Simulation summary

GaAl₂PAs₂ [Immm] was studied in HSE06, where its calculated bandgap equals 0.00 eV.
Au₄InSnSb₂ [I4/mmm] was studied in HSE06, where its calculated bandgap equals 0.00 eV.
CaCu₈As₄ [I4/m] was studied in PBEsol, where its calculated bandgap equals 0.00 eV.
Ba₂Au [I4/mcm] was studied in HSEsol, where its calculated bandgap equals 0.00 eV.
Within HSE06, the (101̄0) facet of Y₃IrPd₂Al₃ [P6̄2m] (6.0 Å film) is found to have a calculated bandgap of 0.00 eV.
Within HISS, a (110) film of Sr2Au2Bi (about 14 Å thick (on the ordered crystal's own axes)) is found to have a calculated bandgap of 0.00 eV.
The (110) facet of Ag₉Cu [P4/mmm] (6.1 Å film) was studied in HSE06, where its calculated bandgap equals 0.00 eV.
Within LC-ωPBE, Mg₂NH [Fd3̄m] is found to have a calculated bandgap of 6.60 eV.